Computed values

Q: What does HSE06 hybrid DFT give for tetragonal MgMnCo4Au2N2 (I4/mmm)?
A: The DOS within ~0.2 eV of EF is 0.256 states/eV per atom, the spin polarization near the Fermi level is -13.44 % and the largest atomic spin magnetic moment is 3.452 μB.

Q: What does HSE06 hybrid DFT give for NbCoIrSi2 (I-4m2)?
A: The Voigt–Reuss–Hill shear modulus is 108.7 GPa, the Young's modulus (Voigt–Reuss–Hill average) is 282.9 GPa, the elastic constant C11 is 376.1 GPa, the elastic constant C12 is 163.8 GPa, the elastic constant C13 is 157.1 GPa and the elastic constant C33 is 428.8 GPa.

Q: What does r2SCAN meta-GGA give for tetragonal Mg4LaAg (P4/mmm)?
A: The unit-cell parameter a is 3.403 Å, the lattice parameter c is 12.21 Å, the mass density is 4.040 g/cm³ and the mean nearest-neighbour distance is 3.045 Å.

Q: What does r2SCAN+SOC give for orthorhombic HfTaNb (Imma)?
A: The volume per atom is 19.8 Å³/atom.